[PBEsol] Co2HfSi2 [I4/mmm, no. 139], +1.5% biaxial strain parallel to (100) (remark: without LO-TO splitting): highest zone-center phonon frequency = 511 cm-1
[HSE06] SrMgAgSn2 [I-4m2, no. 119], -3% strain applied along the [001] axis (remark: without LO-TO splitting): highest zone-center phonon frequency = 240 cm-1
[PBEsol] CoInSi [P21/m, no. 11], +3% biaxial strain parallel to (010) (remark: without LO-TO splitting): highest zone-center phonon frequency = 408 cm-1
[PBEsol] ordered AlSb0.2As0.8 [Immm, no. 71] (remark: without LO-TO splitting): highest zone-center phonon frequency = 323 cm-1